Simulation summary

r²SCAN+U gives Rb₂LiFeO₄ [Cmc2₁] a maximum on-site magnetic moment of 2.34 μB, a saturation magnetisation μ_0M_s of 0.27 T and a min(E_non-FM) − EFM of 1 meV per magnetic atom. r²SCAN+rVV10 predicts that Au₂SiS₄ [I222] has a magnetic moment of 0.00 μ_B/atom. r2SCAN meta-GGA gives Ba₂AlH₇ [C2/c] a magnetic moment of 0.00 μ_B/atom. G0W0@r²SCAN (with r²SCAN's spin-orbit coupling added) predicts that BaHfWO₆ [P312] has a calculated min. direct gap (G0W0, incl. SOC) of 5.33 eV and a calculated ΔEg (direct minus fundamental, SOC-corrected G0W0) of 0.00 eV.